Computed values

Pb2InTaO6 (space group I4/m) was studied in LAK (remark: doubtful: it includes the strain energy of another functional's geometry), where its formation energy per atom equals -2.24 eV/atom. trigonal TiVCN (space group P3m1, trigonal) was studied in PBE, where its formation energy per atom equals -0.70 eV/atom. Within PBEsol, monoclinic AlTaO4 (aluminum tantalate) (space group C2/c, monoclinic) is found to have a formation energy per atom of -2.99 eV/atom. tetragonal scandium indium nitride Sc4InN5 (space group I4/mmm, tetragonal) was studied in PBE, where its formation energy per atom equals -1.44 eV/atom. Within PBEsol, tetragonal hafnium tantalum nitride HfTaN2 (space group P4/mmm, tetragonal) is found to have a formation energy per atom of -1.46 eV/atom. Within PBE, orthorhombic Rb2VPAs (space group Immm, orthorhombic) (remark: doubtful: it includes the strain energy of another functional's geometry) is found to have a formation energy per atom of -0.11 eV/atom. Within rev-vdW-DF2, orthorhombic hafnium titanium tantalum nitride HfTi2Ta3N6 (space group Pmm2, orthorhombic) (remark: doubtful: it includes the strain energy of another functional's geometry) is found to have a formation energy per atom of -1.52 eV/atom. Within r2SCAN, In2NP (space group P-6m2) (remark: doubtful: it includes the strain energy of another functional's geometry) is found to have a formation energy per atom of 0.49 eV/atom.